PBEsol run on GeSi (#8), uniaxial strain ∥ [100]: +1.5% finished: energy difference ΔE with respect to the unstrained lattice = 2.530 meV/atom, applied uniaxial stress (σ > 0 for tension) = 2.343 GPa
PBEsol run on NaLaScNbO6 (C2/m), +3% uniaxial strain along [100], other dimensions held finished: energy difference ΔE with respect to the unstrained lattice = 8.411 meV/atom, applied uniaxial stress (σ > 0 for tension) = 7.240 GPa
rev-vdW-DF2 run on PbSnBr2I2 (Pm), +1.6% biaxial strain in the (001) plane finished: energy difference ΔE with respect to the unstrained lattice = 1.584 meV/atom, average in-plane stress (σ_xx + σ_yy)/2 (tensile > 0) = 0.417 GPa
PBE+D3(BJ) run on MoTe4W (#11), uniaxial strain ∥ [100]: +3.6% finished: energy difference ΔE with respect to the unstrained lattice = 12.48 meV/atom, applied uniaxial stress (σ > 0 for tension) = 4.438 GPa